| Compound | Symmetry | Theory | Fermi-level density of states [per eV per atom] |
|---|---|---|---|
| HfZrPdCu | Amm2 | r2SCAN | 0.70 |